DFT results

single Bi adatom on the Ir(111) surface
functional: r2SCAN+rVV10
shortest distance to an Ir atom at the transition state of the lowest-barrier hop: 2.64 Å
saddle-point height over the outermost atom of the clean surface, lowest-energy hopping path: 2.24 Å
Bader charge in the transition state (TS) of the easiest hop: 0.60 e
adatom spin moment magnitude (Hirshfeld) at the lowest-barrier hopping saddle point: 0.00 μB